compound & symmetry & theory & electron effective mass m* [m_e] \\
\hline
orthorhombic ClIn$_3$P$_2$S & Pmn2$_1$, no. 31 & r2SCAN+rVV10 & 0.19 \\
Li2CaGeO4 & I-42m & r²SCAN & 0.49 \\
trigonal InO$_8$Sb$_2$Y & P$\bar{3}$1m, no. 162 & r²SCAN & 0.40 \\
AgFeSe2 & Pmc21 & r2SCAN+rVV10 & 2.78 \\
rhombohedral Ba$_2$O$_6$PbTe & R$\bar{3}$, no. 148 & r²SCAN & 0.47 \\
monoclinic ClCoTe & C2/m, no. 12 & r2SCAN+rVV10 & 0.84 \\
monoclinic Br$_3$HgPb & C2/m, no. 12 & r²SCAN & 1.01 \\
defect pyrochlore NbO$_3$Tl & - & r²SCAN & 0.33 \\
orthorhombic ClGa$_2$PS & Pmn2$_1$, no. 31 & r2SCAN+D4 & 0.47 \\
Ba2HfTiO6 & Fm-3m & r²SCAN & 0.80 \\
trigonal Ga$_4$Mg$_3$Se$_9$ & P$\bar{3}$m1, no. 164 & r2SCAN+rVV10 & 0.16 \\
Tl2Ca2O3 & R-3m & r²SCAN & 0.68 \\
orthorhombic Br$_2$In$_5$P$_3$S$_2$ & Imm2, no. 44 & r2SCAN+rVV10 & 0.20 \\
triclinic CuP$_5$Sn$_3$Zn & P1, no. 1 & r2SCAN+rVV10 & 0.07 \\
rhombohedral I$_6$Li$_2$Te & R$\bar{3}$, no. 148 & r2SCAN+rVV10 & 2.66 \\
cubic O$_6$SiSnSr$_2$ & Fm$\bar{3}$m, no. 225 & r²SCAN & 0.30 \\
orthorhombic BiBrI$_2$ & Pnma, no. 62 & r2SCAN+D4 & 0.58 \\
rhombohedral InKO$_2$ & R$\bar{3}$m, no. 166 & r²SCAN & 0.33 \\
rhombohedral AlNaS$_2$ & R$\bar{3}$m, no. 166 & r²SCAN & 0.44 \\
MgCdTi2O6 & R3 & r²SCAN & 3.62 \\
tetragonal Ag$_2$BaS$_2$ & I4$_1$/amd, no. 141 & r²SCAN & 0.55 \\
cubic AgRbTe & P2$_1$3, no. 198 & r²SCAN & 0.24 \\
triclinic Br$_2$CaINa & P$\bar{1}$, no. 2 & r2SCAN+rVV10 & 0.38 \\
orthorhombic BaCuScTe$_3$ & Cmcm, no. 63 & r²SCAN & 0.59 \\
NaSbI4 & C2/m & r²SCAN & 0.37 \\
Al$_2$MgO$_4$ spinel & Fd$\bar{3}$m, no. 227 & r²SCAN & 0.40 \\
tetragonal LiS$_2$Sb & P4$_1$2$_1$2, no. 92 & r2SCAN+rVV10 & 0.36 \\
In2SeS & R3m & r2SCAN+rVV10 & 0.15 \\
rhombohedral ClIn$_3$S & R3c, no. 161 & r2SCAN+rVV10 & 0.45 \\
wurtzite-derived Mg2SbN3 & Cmc21 & r²SCAN & 0.25 \\
Mg4ScPS4 & Cmmm & r²SCAN & 0.23 \\
GeMoAsTe2 & P-3m1 & r²SCAN & 0.83 \\